DFT results

Compound	Theory	Remark	Result
Co(cyclo[C(CHCH3)CHCHCHCH])(EtCp) adsorbed on Co(0001)	rev-vdW-DF2	-	d_min(Co_ads-Co_surf) 2.23 Å; d(C_ads–Co_surf), shortest 1.98 Å; d(H_ads–Co_surf), shortest 1.84 Å; d_max(C-C) within the adsorbate 1.52 Å; r_max(Co–C), adsorbate-internal bonds 2.09 Å
Co(CH3CH(CH2)NC(CH3)NCH(CH3)CH3) on the Al/Co-terminated CoAl(110) surface	rev-vdW-DF2	the program warned about an electronic state	d_min(Co_ads-Co_surf) 2.16 Å; d(Co_ads–Al_surf), shortest 2.55 Å; d(C_ads–Co_surf), shortest 2.04 Å; d(C_ads–Al_surf), shortest 2.48 Å; d(H_ads–Co_surf), shortest 1.69 Å; d(N_ads–Al_surf), shortest 1.95 Å